We ran DFT-r2SCAN on cubic Sr2PdPt [#225] and found that its states at the Fermi level per eV per atom of its element (Sr 4d) is 0.097, its states at the Fermi level per eV per atom of its element (Pd 4d) is 0.018 and its states at the Fermi level per eV per atom of its element (Pt 5d) is 0.087. We ran DFT-r2SCAN on tetragonal Rh8Pd [#139] and found that its states at the Fermi level per eV per atom of its element (Rh 4d) is 1.42 and its states at the Fermi level per eV per atom of its element (Pd 4d) is 0.68. We ran DFT-r2SCAN on tetragonal Cu12Ga3Ge [#123] and found that its mean Bader basin volume (Cu) is 11.8 Å³, its mean Bader basin volume (Ga) is 12.8 Å³ and its mean Bader basin volume (Ge) is 14.7 Å³. When VAlGe [P3212] is calculated with DFT-r2SCAN, the electrons per atom (filled shells, Ge 4p) is 2.9 and the band centre from the Fermi level (filled shells, Ge 4p) is -3.61 eV. When monoclinic NaI2 [#15] is calculated with r2SCAN+rVV10, the permittivity at 633 nm (ε1) is -1.7 and the permittivity at 633 nm (ε2) is 0.42. We ran r2SCAN+rVV10 on monoclinic C5H10Br2O2 [#14] and found that its elastic constant (C46) is 3.4 GPa. When Hf4CoRh3 [I4/mmm] is calculated with DFT-r2SCAN, the electrons per atom (filled shells, Hf 5d) is 2.9, the band centre from the Fermi level (filled shells, Hf 5d) is -3.07 eV, the electrons per atom (filled shells, Co 3d) is 7.7, the band centre from the Fermi level (filled shells, Co 3d) is -2.57 eV, the electrons per atom (filled shells, Rh 4d) is 8.3 and the band centre from the Fermi level (filled shells, Rh 4d) is -3.48 eV. When orthorhombic Cr2O2BrF [#25] is calculated with r2SCAN+U+rVV10, the volume is 14.1 Å³/atom.